| crystal | case | functional | remark | result |
|---|---|---|---|---|
| P-doped CdTe (F-43m, 2.3×10²⁰ cm⁻³, 1.56% of Te sites substituted) | periodically repeated neutral impurity, at the pure host's r2SCAN+rVV10 lattice constants, SOC not included | LAK on r2SCAN geometries | not checked against measurements | Fermi level position below the valence band maximum of the undoped host at the same hole concentration with a jellium background 0.080 eV |
| BAs (F-43m) with a substitutional zinc concentration of 2.3×10²¹ cm⁻³ (6.25% of the boron sublattice) | periodically repeated neutral dopants, lattice constants fixed at the undoped r2SCAN values, no SOC | r2SCAN meta-GGA | not checked against measurements | Fermi level position below the valence band maximum of the undoped host at the same hole concentration with a jellium background 0.593 eV |
| AlSb (F-43m) with Zn on 3.12% of the Al sites (5.4×10²⁰ cm⁻³) | periodic array of neutral dopants, at the undoped r2SCAN+rVV10 lattice, no spin-orbit coupling | LAK on r2SCAN geometries | not checked against measurements | Fermi level position below the valence band maximum 0.172 eV; E_CBM − E_F 1.772 eV |
| magnesium-doped germanium (Fd-3m) with a substitutional dopant concentration of 6.8×10²⁰ cm⁻³ (1.56 at.%) | periodic arrangement of neutral dopant atoms, undoped bulk r2SCAN cell dimensions, without spin-orbit coupling, E_CBM evaluated at L | LAK on r2SCAN geometries | not checked against measurements; the band is ill-defined at some k-points; the Fermi level is uncertain | Fermi level position below the valence band maximum 0.388 eV; E_CBM − E_F 0.992 eV |
| SiGe (F-43m) with Mg on 6.25% of the Si sites (1.5×10²¹ cm⁻³) | ordered alloy, periodic array of neutral dopants, at the undoped r2SCAN lattice, no spin-orbit coupling | r2SCAN meta-GGA | not checked against measurements | Fermi level position below the valence band maximum of the undoped host at the same hole concentration with a jellium background 0.668 eV |
| AlP (F-43m) with a substitutional carbon concentration of 1.5×10²¹ cm⁻³ (6.25% of the phosphorus sublattice) | periodically repeated neutral dopants, lattice constants fixed at the undoped r2SCAN values, no SOC | r2SCAN meta-GGA | not checked against measurements | Fermi level position below the valence band maximum 0.195 eV; E_CBM − E_F 2.104 eV |
| InSb (F-43m) with Si on 1.56% of the Sb sites (2.3×10²⁰ cm⁻³) | periodic array of neutral dopants, at the undoped r2SCAN+rVV10 lattice, no spin-orbit coupling | LAK on r2SCAN geometries | not checked against measurements | depth of E_F below the valence-band edge for rigid undoped-host bands with the same hole count 0.126 eV; rigid-band density of states at the Fermi level of the undoped host at the same hole concentration 2.8e+21 per eV per cm³ |
| InAlP2 (P-4m2) with Be on 12.5% of the In sites (1.4×10²¹ cm⁻³) | ordered alloy, periodic array of neutral dopants, at the undoped r2SCAN lattice, no spin-orbit coupling | r2SCAN meta-GGA | not checked against measurements | Fermi level position below the valence band maximum 0.276 eV; E_CBM − E_F 2.219 eV |